First-principles data

Task: estimate the r²SCAN+rVV10 result for neutral interstitial H in MnFeSi2 (P21, no. 4) (relative to the pure elements, supercell of 32 atoms) (remark: doubtful: it includes the strain energy of another functional's geometry).
Answer: defect formation energy 0.7 eV